DFT results

w-BN (No. 186), +0.75% biaxial strain in the (0001) plane by PBE+D3(BJ) => E(ε) − E(0) 1.926 meV per atom, average in-plane normal stress (+ tensile, − compressive) 7.837 GPa